First-principles data

Calculations on trigonal PtSnTiSe6 (P3m1) (biaxially strained by +3.6% in the (0001) plane, cell otherwise fixed) with HSE06+D3(BJ) (remark: doubtful: the gap is so narrow that the bands may be crossed or inverted) yield a calculated band gap Eg of 0.10 eV.
Calculations on rhombohedral Al4P3Bi (R3m) with HSE12s+SOC yield a calculated band gap Eg of 0.00 eV.
Calculations on W3TaRh2 (Fmm2) with LDA yield a calculated band gap Eg of 0.00 eV.
Calculations on monoclinic Hg3MgSeTe2S (Pm) (cell parameters taken from MgCd3SeTe2S) with PBEsol yield a calculated band gap Eg of 0.00 eV.
Calculations on monoclinic Ta2GeSi3 (Cm) with HSE06 yield a calculated band gap Eg of 0.00 eV. When TaGe0.5Si1.5 (alloy) is measured, the band gap is 0 eV (metallic, no gap).
Calculations on tetragonal NiLiHf (I4mm) with HSE06 yield a calculated band gap Eg of 0.00 eV.
With HISS, we obtain for rhombohedral Sc2Zn2MgO6 (R3m) a calculated band gap Eg of 5.06 eV.
Calculations on trigonal LuBaO6Br (P312) with r2SCAN+D3(BJ)-ATM yield a calculated band gap Eg of 1.62 eV.